First-principles data

Within DFT-HSE06, the (O_i + O_i) complex in quartz (silicon dioxide) (P3221) (charge 0, spin 1, about C1 symmetry, nucleus: O with 2 Si at 1.61 to 1.62 Å, 2.41 Å from the atom with the most spin) is found to have a ¹⁷O HFC principal value Aii (lowest in magnitude) of -1.61 MHz, a principal component of A(¹⁷O) with the second-largest magnitude of -2.13 MHz, a largest-magnitude principal value of the ¹⁷O hyperfine tensor of -5.65 MHz and a core-polarisation term of the isotropic ¹⁷O HFCC of 0.80 MHz.